compound  case  theory  result
an intermediate of the gas-phase ligand exchange IrF6 + SiH2I2 → IrF5I + SiH2FI  quartet, whose only reacting bonds are the old Ir-F and the new Si-F  ωB97X-D3(BJ)  d(Ir–F) for the bond broken by the reaction 2.12 Å; MBO of the Ir–F bond that breaks in the reaction 0.27; d(Si–I) for the bond broken by the reaction 3.62 Å; MBO of the Si–I bond that breaks in the reaction 0.07; r(Ir–I) for the bond made in the reaction 5.04 Å; Mayer bond order of the Ir–I bond formed in the reaction 0.00
the transition state of the gas-phase ligand exchange IrF6 + Zn(C2H5)2 → Ir(C2H5)F5 + Zn(C2H5)F  quartet path, step 2 of 2  ωB97X-D3(BJ)  d(Ir–F) for the bond broken by the reaction 2.33 Å; MBO of the Ir–F bond that breaks in the reaction 0.20; d(Zn–C) for the bond broken by the reaction 4.42 Å; MBO of the Zn–C bond that breaks in the reaction 0.00; r(Ir–C) for the bond made in the reaction 2.81 Å; Mayer bond order of the Ir–C bond formed in the reaction 0.38